First-principles data

Crystal  System  Functional  Remark  Result
amorphous HfO2 with 6.7 OH per nm²  reaction C6H6N* + H2O → aniline + OH* at a full inhibitor layer of aniline (bound by aniline + OH* → C6H6N* + H2O; 4.2 per nm²), 1.19 nm² cell, gas at 10 Pa  transition-state theory on optB88-vdW//r2SCAN+rVV10  r2SCAN+rVV10 missed its lab check on layers' densities and losses; a higher saddle may lie on the way; one patch of a glass that a learned potential made  Arrhenius activation energy E_a with the adsorbed state as initial state, T = 250 °C 0.62 eV; common logarithm of the forward reaction rate coefficient (per second, from the adsorbed state) at 250 °C 6.4; log10 of the reverse rate constant in s⁻¹ at 250 °C 8.5; lg of the reactive collision probability at the surface at 250 °C -1.7
H/Si(100)-(2×1) at one H per dimer atom  reaction Si-H* + NiCp2 → Si-Ni(C5H5)* + CpH (NiCp2 = bis(cyclopentadienyl)nickel), surface cell area 1.18 nm², p = 10 Pa  transition-state theory on r2SCAN+rVV10  this method missed its lab check on sticking probabilities; a spin crossing wasn't calculated; its electronic state is in doubt  Arrhenius activation energy E_a with the adsorbed state as initial state, T = 250 °C 0.78 eV; log10 of the frequency factor for reaction of the adsorbed molecule in s⁻¹ at 250 °C 11.3; common logarithm of the forward reaction rate coefficient (per second, from the adsorbed state) at 250 °C 3.7; log10 of the reverse rate constant in s⁻¹ at 250 °C 10.7; lg of the reactive collision probability at the surface at 250 °C -8.6
amorphous Al2O3 with 7.2 OH per nm²  reaction C8H11O2Si* + H2 → C8H12O2Si + H* at a full inhibitor layer of trimethoxy(phenyl)silane (bound by SiPh(OMe)3 + H* → SiC8H11O2* + CH4O; 1.8 per nm²), 1.11 nm² cell, gas at 10 Pa  transition-state theory on ωB97M-V//r2SCAN+rVV10  r2SCAN+rVV10 missed its lab check on layers' densities and losses; a higher saddle may lie on the way; one patch of a glass that a learned potential made; the slab has a lower form  Arrhenius activation energy E_a with the adsorbed state as initial state, T = 250 °C 2.14 eV; common logarithm of the forward reaction rate coefficient (per second, from the adsorbed state) at 250 °C -10.1; lg of the reactive collision probability at the surface at 250 °C -23.5
TiN(111), with a full layer of O in the places of the next N, and H on one O in three, carrying the product of O-H* + RuCpEt(CO)2 → O-RuEt(CO)2* + CpH  reaction RuEt(CO)2* + H2 → RuH(CO)2* + C2H6, surface cell area 0.93 nm², p = 10 Pa  transition-state theory on optB88-vdW//r2SCAN+rVV10  not checked against measurements; a higher saddle may lie on the way; the precursor's own reaction is doubtful  Arrhenius activation energy E_a with the adsorbed state as initial state, T = 250 °C 1.35 eV; common logarithm of the forward reaction rate coefficient (per second, from the adsorbed state) at 250 °C -2.2; log10 of the reverse rate constant in s⁻¹ at 250 °C 10.2; lg of the reactive collision probability at the surface at 250 °C -14.8
bare copper(111)  reaction [C4H7O2]* + HfCl4 → Cl* + [C4H7O2]HfCl3* at a full inhibitor layer of butanoic acid (bound by nPrCOOH → C4H7O2* + ½ H2; 6.1 per nm²), surface cell area 1.48 nm², p = 10 Pa  transition-state theory on optB88-vdW//r2SCAN+rVV10  not checked against measurements; from a constrained structure, not a true saddle; the top may be a constrained point on the way into the layer; with estimated vibrations  Arrhenius activation energy E_a with the adsorbed state as initial state, T = 250 °C 1.80 eV; common logarithm of the forward reaction rate coefficient (per second, from the adsorbed state) at 250 °C -4.6; log10 of the reverse rate constant in s⁻¹ at 250 °C 2.3; lg(r_f / s⁻¹) per site, reverse reaction excluded, T = 250 °C -13.2
amorphous SiO₂ surface with an OH density of 4.1 nm⁻²  reaction [C6H6O3P]* + Ru(tmm)(CO)3 → [C6H6O3P]Ru(tmm)(CO)2* + CO (Ru(tmm)(CO)3 = tricarbonyl(trimethylenemethane)ruthenium) at a full inhibitor layer of phenylphosphonic acid (bound by PhPO3H2 + OH* → PC6H6O3* + H2O; 3.4 per nm²), less one molecule per cell,, surface cell area 1.45 nm², p = 10 Pa  transition-state theory on HSE06-D3(BJ)//r2SCAN+rVV10  not checked against measurements; an unconfirmed saddle; one patch of a glass that a learned potential made; the slab has a lower form; with estimated vibrations  Arrhenius activation energy E_a with the adsorbed state as initial state, T = 250 °C 1.79 eV; common logarithm of the forward reaction rate coefficient (per second, from the adsorbed state) at 250 °C -4.1; log10 of the reverse rate constant in s⁻¹ at 250 °C 8.1; lg of the reactive collision probability at the surface at 250 °C -14.4
bare platinum(111)  reaction Ru(tmm)(CO)3 → C7H5O3Ru* + H* (by C-H scission; Ru(tmm)(CO)3 = tricarbonyl(trimethylenemethane)ruthenium) at a full inhibitor layer of 3-hexyne (bound by hexyne → C6H9* + ½ H2; 3.0 per nm²), less one molecule per cell,, surface cell area 1.67 nm², p = 10 Pa  transition-state theory on rev-vdW-DF2//r2SCAN+rVV10  not checked against measurements; with estimated vibrations  Arrhenius activation energy E_a with the adsorbed state as initial state, T = 250 °C 0.44 eV; common logarithm of the forward reaction rate coefficient (per second, from the adsorbed state) at 250 °C 8.9; log10 of the reverse rate constant in s⁻¹ at 250 °C 9.1; lg of the reactive collision probability at the surface at 250 °C -9.2
a-MoO₃ surface (4.1 OH nm⁻²) representing the native oxide of molybdenum  reaction Ru(EtCp)2 → C14H17Ru* + H* (by C-H scission; Ru(EtCp)2 = bis(ethylcyclopentadienyl)ruthenium) at a full inhibitor layer of acetic acid (bound by AcOH + OH* → C2H3O2* + H2O; 4.1 per nm²), surface cell area 1.46 nm², p = 10 Pa  transition-state theory on HSE06-D3(BJ)//r2SCAN+rVV10  not checked against measurements; a structure isn't fully relaxed; its electronic state is in doubt; one patch of a glass that a learned potential made; other bonds change too; the reference layer relaxed to a lower form; with estimated vibrations  Arrhenius activation energy E_a with the adsorbed state as initial state, T = 250 °C 0.43 eV; common logarithm of the forward reaction rate coefficient (per second, from the adsorbed state) at 250 °C 8.2